First-principles data

Calculations on CHCCCHO* + O* -> CHCCCO* + OH* on Ir (100) with harmonic transition-state theory on r2SCAN+rVV10//rev-vdW-DF2 (remark: the same calculation in rev-vdW-DF2 missed its lab check on barriers) yield a lg(kf/s⁻¹) at 200 °C, site-normalised, unit coverages of 0.5, a lg(kf/s⁻¹) at 300 °C, site-normalised, unit coverages of 2.9, a lg(kf/s⁻¹) at 400 °C, site-normalised, unit coverages of 4.6 and a log₁₀(k_−1/s⁻¹), reverse step, per site with θ = 1 for each reacting adsorbate, T = 300 °C of 0.9.